Calculated properties

HSE06 run on AlIn3Ga4As6Sb2 (Pm) finished: calculated band gap = 0.28 eV
HISS run on ZrNbCN (Pmma), +0.5% biaxial strain parallel to (001) finished: calculated band gap = 0.00 eV
HSE06 run on full-Heusler MnRu2Sb finished: calculated band gap = 0.00 eV
PBEsol+DMFT run on ZrTa2Fe3 (P4/mmm), -1.2% biaxial strain parallel to (001) finished: calculated band gap = 0.00 eV
MGGAC run on Al3B2Sb5 (I-4m2) finished: calculated band gap = 0.71 eV
HSE06 run on FePd8Cu2 (C2/m), -1% biaxial strain parallel to (001) finished: calculated band gap = 0.00 eV
N12 run on Zr3GeO8 (I-42m), [001], [110] shear strain component = +1.2% finished: calculated band gap = 4.20 eV
HSE03 run on RuCo2NiAl4 (P4/mmm), +2.4% biaxial strain in the (100) plane finished: calculated band gap = 0.00 eV